Calculated properties

crystal	symmetry	theory	result
Br2 O2 Pb1	C2/m	r²SCAN+rVV10	conduction-band effective mass 22.00 mₑ
Cs1 F6 Fe2	C2/m	r²SCAN+U	average Bader volume of Cs 38.7 Å^3; average Bader volume of Fe 8.2 Å^3; average Bader volume of F 14.9 Å^3
YSe2S	Cmcm	r²SCAN+rVV10	g(EF) 0.15 per eV per atom
Ni2 O5 Zn1	C2/m	r²SCAN+U	maximum sphere-projected spin moment 1.42 μB
Pu(BH4)3	Fm-3c	HSE06 hybrid DFT	calculated bandgap 3.2 eV
ScGa2AlS6	C2/c	r2SCAN meta-GGA	conduction-band effective mass at 7° from [101] 0.70 mₑ; conduction-band effective mass at 27° from [10−1] 1.4 mₑ; effective mass of electrons along the crystallographic b axis 2.2 mₑ
Fe1 Ga1 Ir1 Ta1	F-43m	r2SCAN meta-GGA	d ln μ/d ln V of the magnetic moment μ 1.96; B 223 GPa
Mn2IrS6	P-1	r²SCAN+rVV10	total magnetic moment per atom 0.0 μB per atom